DFT results

LAK on r2SCAN geometries run on a-In-Zn-O (cation ratio In:Zn = 2:1), H atom (of a hydroxyl; nearest O at 0.989 and 1.77 Å; its O has In at 2.07 Å (which has 5 O), In at 2.15 Å (6 O)) at interstitial H (charge +1; as a hydroxyl; nearest metals Zn at 2.4 Å, In at 2.6 Å, In at 2.7 Å, In at 2.7 Å and Zn at 3.0 Å) (remark: such values missed their lab check, which had only other elements; a learned potential made the glass; includes a lasting rearrangement of the glass) finished: quadrupole coupling C_Q of ²H = 0.216 MHz, field-gradient asymmetry η = 0.07
rev-vdW-DF2 run on solid Sc(C12H24N3)3 (C12H24N3 has SMILES CC(C)N=C([N-]C(C)C)N1CCCCC1), molecular crystal, space group P-1, 2 formula units per primitive cell, hypothetical packing copied from the Ce analogue finished: density = 1.125 g/cm³
HSE06 run on BN (F-43m), Cu on B's site, charge +1, spin 3/2, about Td symmetry, nucleus: N with 3 B at 1.54 Å and 1 Cu at 1.80 Å, 1.8 Å from the atom with the most spin, mean of 4 alike finished: isotropic ¹⁴N hyperfine coupling a = 6.30 MHz, axial ¹⁴N hyperfine coupling b (A∥ = a + 2b) = 6.75 MHz, quadrupole coupling eQVzz/h of ¹⁴N = 1.39 MHz, field-gradient asymmetry η = 0.00, net spin on the atom (in its Voronoi cell) = 0.380 electrons, net s spin on the atom (in its PAW sphere) = 0.012 electrons
HSE06 on r2SCAN+rVV10 geometries run on (Be, Ti) co-doped layered hexagonal AlN with 4.17% Be and 4.17% Ti on the cation sites, layers held flat, stress-free, Al44Be2Ti2N48 SQS supercell, one configuration (remark: not checked against measurements) finished: energy relative to the wurtzite phase = 191.8 meV per formula unit